Calculated properties

gaseous Ru(EtCp)Et, name: ethyl(ethylcyclopentadienyl)ruthenium | binary-encounter-Bethe (BEB) theory on G0W0 levels//ωB97X-D3(BJ) (remark: not checked against measurements) | ionization rate constant K_iz for Maxwellian electrons at T_e = 2 eV 2.5e-15 m³/s | ionization rate constant K_iz for Maxwellian electrons at T_e = 3 eV 1.3e-14 m³/s | ionization rate constant K_iz for Maxwellian electrons at T_e = 5 eV 6.2e-14 m³/s | ionization rate constant K_iz for Maxwellian electrons at T_e = 10 eV 2.6e-13 m³/s
gaseous Me2CO, name: acetone | binary-encounter-Bethe (BEB) theory on G0W0 levels//ωB97X-D3(BJ) (remark: not checked against measurements) | ionization rate constant K_iz for Maxwellian electrons at T_e = 2 eV 1.2e-16 m³/s | ionization rate constant K_iz for Maxwellian electrons at T_e = 3 eV 1.2e-15 m³/s | ionization rate constant K_iz for Maxwellian electrons at T_e = 5 eV 9.2e-15 m³/s | ionization rate constant K_iz for Maxwellian electrons at T_e = 10 eV 5.6e-14 m³/s
gaseous B(CH2tBu)Cl2, name: dichloro(neopentyl)borane | binary-encounter-Bethe (BEB) theory on G0W0 levels//ωB97X-D3(BJ) (remark: not checked against measurements) | ionization rate constant K_iz for Maxwellian electrons at T_e = 2 eV 3.3e-16 m³/s | ionization rate constant K_iz for Maxwellian electrons at T_e = 3 eV 3.5e-15 m³/s | ionization rate constant K_iz for Maxwellian electrons at T_e = 5 eV 2.7e-14 m³/s | ionization rate constant K_iz for Maxwellian electrons at T_e = 10 eV 1.5e-13 m³/s
gaseous Ni(vtms)(CO)3, name: tricarbonyl(vinyltrimethylsilane)nickel | binary-encounter-Bethe (BEB) theory on G0W0 levels//ωB97X-D3(BJ) (remark: not checked against measurements) | ionization rate constant K_iz for Maxwellian electrons at T_e = 2 eV 8.2e-16 m³/s | ionization rate constant K_iz for Maxwellian electrons at T_e = 3 eV 5.9e-15 m³/s | ionization rate constant K_iz for Maxwellian electrons at T_e = 5 eV 3.7e-14 m³/s | ionization rate constant K_iz for Maxwellian electrons at T_e = 10 eV 2e-13 m³/s
gaseous Al(Me-amd), name: (N,N'-dimethylacetamidinato)aluminium | binary-encounter-Bethe (BEB) theory on G0W0 levels//ωB97X-D3(BJ) (remark: not checked against measurements) | ionization rate constant K_iz for Maxwellian electrons at T_e = 2 eV 1.7e-15 m³/s | ionization rate constant K_iz for Maxwellian electrons at T_e = 3 eV 8.5e-15 m³/s | ionization rate constant K_iz for Maxwellian electrons at T_e = 5 eV 3.8e-14 m³/s | ionization rate constant K_iz for Maxwellian electrons at T_e = 10 eV 1.6e-13 m³/s
gaseous TeCl2, name: tellurium dichloride | binary-encounter-Bethe (BEB) theory on G0W0 levels//ωB97X-D3(BJ) (remark: not checked against measurements) | ionization rate constant K_iz for Maxwellian electrons at T_e = 2 eV 5.3e-16 m³/s | ionization rate constant K_iz for Maxwellian electrons at T_e = 3 eV 3.7e-15 m³/s | ionization rate constant K_iz for Maxwellian electrons at T_e = 5 eV 2.1e-14 m³/s | ionization rate constant K_iz for Maxwellian electrons at T_e = 10 eV 9.9e-14 m³/s
gaseous SiMe3(acac), name: (acetylacetonato)trimethylsilane | binary-encounter-Bethe (BEB) theory on G0W0 levels//ωB97X-D3(BJ) (remark: not checked against measurements) | ionization rate constant K_iz for Maxwellian electrons at T_e = 2 eV 5.6e-16 m³/s | ionization rate constant K_iz for Maxwellian electrons at T_e = 3 eV 4.8e-15 m³/s | ionization rate constant K_iz for Maxwellian electrons at T_e = 5 eV 3.3e-14 m³/s | ionization rate constant K_iz for Maxwellian electrons at T_e = 10 eV 1.8e-13 m³/s
gaseous WFCl, name: chlorofluorotungsten | binary-encounter-Bethe (BEB) theory on G0W0 levels//ωB97X-D3(BJ) (remark: not checked against measurements; a ground state's spin is unsure) | ionization rate constant K_iz for Maxwellian electrons at T_e = 2 eV 5.9e-16 m³/s | ionization rate constant K_iz for Maxwellian electrons at T_e = 3 eV 3.6e-15 m³/s | ionization rate constant K_iz for Maxwellian electrons at T_e = 5 eV 1.8e-14 m³/s | ionization rate constant K_iz for Maxwellian electrons at T_e = 10 eV 8e-14 m³/s
gaseous LaCl3(PMe3), name: trichloro(trimethylphosphine)lanthanum | binary-encounter-Bethe (BEB) theory on Hartree-Fock orbitals with an ωB97M-V threshold (remark: not checked against measurements) | ionization rate constant K_iz for Maxwellian electrons at T_e = 2 eV 5.7e-16 m³/s | ionization rate constant K_iz for Maxwellian electrons at T_e = 3 eV 5.1e-15 m³/s | ionization rate constant K_iz for Maxwellian electrons at T_e = 5 eV 3.5e-14 m³/s | ionization rate constant K_iz for Maxwellian electrons at T_e = 10 eV 1.8e-13 m³/s
gaseous P(OH)2, name: dihydroxophosphorus | binary-encounter-Bethe (BEB) theory on G0W0 levels//ωB97X-D3(BJ) (remark: not checked against measurements) | ionization rate constant K_iz for Maxwellian electrons at T_e = 2 eV 3.4e-16 m³/s | ionization rate constant K_iz for Maxwellian electrons at T_e = 3 eV 2e-15 m³/s | ionization rate constant K_iz for Maxwellian electrons at T_e = 5 eV 1.1e-14 m³/s | ionization rate constant K_iz for Maxwellian electrons at T_e = 10 eV 5.1e-14 m³/s
gaseous CoCp2, name: bis(cyclopentadienyl)cobalt | binary-encounter-Bethe (BEB) theory on G0W0 levels//ωB97X-D3(BJ) (remark: not checked against measurements; a ground state's spin is unsure) | ionization rate constant K_iz for Maxwellian electrons at T_e = 2 eV 1.7e-15 m³/s | ionization rate constant K_iz for Maxwellian electrons at T_e = 3 eV 9.3e-15 m³/s | ionization rate constant K_iz for Maxwellian electrons at T_e = 5 eV 4.7e-14 m³/s | ionization rate constant K_iz for Maxwellian electrons at T_e = 10 eV 2.1e-13 m³/s
gaseous CoCp(NCMe), name: (acetonitrile)(cyclopentadienyl)cobalt | binary-encounter-Bethe (BEB) theory on G0W0 levels//ωB97X-D3(BJ) (remark: not checked against measurements; a ground state's spin is unsure) | ionization rate constant K_iz for Maxwellian electrons at T_e = 2 eV 1e-15 m³/s | ionization rate constant K_iz for Maxwellian electrons at T_e = 3 eV 6e-15 m³/s | ionization rate constant K_iz for Maxwellian electrons at T_e = 5 eV 3.2e-14 m³/s | ionization rate constant K_iz for Maxwellian electrons at T_e = 10 eV 1.5e-13 m³/s
gaseous GeH(OH)3, name: trihydroxygermane | binary-encounter-Bethe (BEB) theory on G0W0 levels//ωB97X-D3(BJ) (remark: not checked against measurements) | ionization rate constant K_iz for Maxwellian electrons at T_e = 2 eV 9.4e-17 m³/s | ionization rate constant K_iz for Maxwellian electrons at T_e = 3 eV 1.1e-15 m³/s | ionization rate constant K_iz for Maxwellian electrons at T_e = 5 eV 8.7e-15 m³/s | ionization rate constant K_iz for Maxwellian electrons at T_e = 10 eV 5.3e-14 m³/s
gaseous MoO2(NEtMe), name: (ethylmethylamido)dioxomolybdenum | binary-encounter-Bethe (BEB) theory on G0W0 levels//ωB97X-D3(BJ) (remark: not checked against measurements) | ionization rate constant K_iz for Maxwellian electrons at T_e = 2 eV 4.3e-16 m³/s | ionization rate constant K_iz for Maxwellian electrons at T_e = 3 eV 3.5e-15 m³/s | ionization rate constant K_iz for Maxwellian electrons at T_e = 5 eV 2.3e-14 m³/s | ionization rate constant K_iz for Maxwellian electrons at T_e = 10 eV 1.2e-13 m³/s
gaseous NbF5(NMe3), name: pentafluoro(trimethylamine)niobium | binary-encounter-Bethe (BEB) theory on G0W0 levels//ωB97X-D3(BJ) (remark: not checked against measurements) | ionization rate constant K_iz for Maxwellian electrons at T_e = 2 eV 1.1e-16 m³/s | ionization rate constant K_iz for Maxwellian electrons at T_e = 3 eV 1.5e-15 m³/s | ionization rate constant K_iz for Maxwellian electrons at T_e = 5 eV 1.4e-14 m³/s | ionization rate constant K_iz for Maxwellian electrons at T_e = 10 eV 1e-13 m³/s
gaseous IrCl2, name: iridium dichloride | binary-encounter-Bethe (BEB) theory on G0W0 levels//ωB97X-D3(BJ) (remark: not checked against measurements) | ionization rate constant K_iz for Maxwellian electrons at T_e = 2 eV 2.9e-16 m³/s | ionization rate constant K_iz for Maxwellian electrons at T_e = 3 eV 2.6e-15 m³/s | ionization rate constant K_iz for Maxwellian electrons at T_e = 5 eV 1.8e-14 m³/s | ionization rate constant K_iz for Maxwellian electrons at T_e = 10 eV 9.2e-14 m³/s
gaseous BiOCl, name: chlorooxobismuth | binary-encounter-Bethe (BEB) theory on G0W0 levels//ωB97X-D3(BJ) (remark: not checked against measurements) | ionization rate constant K_iz for Maxwellian electrons at T_e = 2 eV 2.8e-16 m³/s | ionization rate constant K_iz for Maxwellian electrons at T_e = 3 eV 2.4e-15 m³/s | ionization rate constant K_iz for Maxwellian electrons at T_e = 5 eV 1.5e-14 m³/s | ionization rate constant K_iz for Maxwellian electrons at T_e = 10 eV 7.5e-14 m³/s
gaseous ScH(NMe2)2, name: bis(dimethylamido)hydridoscandium | binary-encounter-Bethe (BEB) theory on Hartree-Fock orbitals with an ωB97M-V threshold (remark: not checked against measurements) | ionization rate constant K_iz for Maxwellian electrons at T_e = 2 eV 8e-16 m³/s | ionization rate constant K_iz for Maxwellian electrons at T_e = 3 eV 5.2e-15 m³/s | ionization rate constant K_iz for Maxwellian electrons at T_e = 5 eV 3e-14 m³/s | ionization rate constant K_iz for Maxwellian electrons at T_e = 10 eV 1.4e-13 m³/s
gaseous Zn(OMe)2, name: dimethoxozinc | binary-encounter-Bethe (BEB) theory on G0W0 levels//ωB97X-D3(BJ) (remark: not checked against measurements) | ionization rate constant K_iz for Maxwellian electrons at T_e = 2 eV 2.5e-16 m³/s | ionization rate constant K_iz for Maxwellian electrons at T_e = 3 eV 2.1e-15 m³/s | ionization rate constant K_iz for Maxwellian electrons at T_e = 5 eV 1.4e-14 m³/s | ionization rate constant K_iz for Maxwellian electrons at T_e = 10 eV 7.6e-14 m³/s
gaseous YCl2(NMe2), name: dichloro(dimethylamido)yttrium | binary-encounter-Bethe (BEB) theory on G0W0 levels//ωB97X-D3(BJ) (remark: not checked against measurements) | ionization rate constant K_iz for Maxwellian electrons at T_e = 2 eV 5.8e-16 m³/s | ionization rate constant K_iz for Maxwellian electrons at T_e = 3 eV 4.7e-15 m³/s | ionization rate constant K_iz for Maxwellian electrons at T_e = 5 eV 3e-14 m³/s | ionization rate constant K_iz for Maxwellian electrons at T_e = 10 eV 1.5e-13 m³/s
gaseous VOCl, name: chlorooxovanadium | binary-encounter-Bethe (BEB) theory on Hartree-Fock orbitals with an ωB97M-V threshold (remark: not checked against measurements) | ionization rate constant K_iz for Maxwellian electrons at T_e = 2 eV 1.8e-16 m³/s | ionization rate constant K_iz for Maxwellian electrons at T_e = 3 eV 1.6e-15 m³/s
gaseous BH2(NH2), name: aminoborane | binary-encounter-Bethe (BEB) theory on G0W0 levels//ωB97X-D3(BJ) (remark: not checked against measurements) | ionization rate constant K_iz for Maxwellian electrons at T_e = 2 eV 8.1e-17 m³/s | ionization rate constant K_iz for Maxwellian electrons at T_e = 3 eV 8.3e-16 m³/s | ionization rate constant K_iz for Maxwellian electrons at T_e = 5 eV 6.2e-15 m³/s | ionization rate constant K_iz for Maxwellian electrons at T_e = 10 eV 3.5e-14 m³/s
gaseous Cr(CO)4(NH3), name: amminetetracarbonylchromium | binary-encounter-Bethe (BEB) theory on G0W0 levels//ωB97X-D3(BJ) (remark: not checked against measurements) | ionization rate constant K_iz for Maxwellian electrons at T_e = 2 eV 1.1e-15 m³/s | ionization rate constant K_iz for Maxwellian electrons at T_e = 3 eV 5.5e-15 m³/s | ionization rate constant K_iz for Maxwellian electrons at T_e = 5 eV 2.8e-14 m³/s | ionization rate constant K_iz for Maxwellian electrons at T_e = 10 eV 1.3e-13 m³/s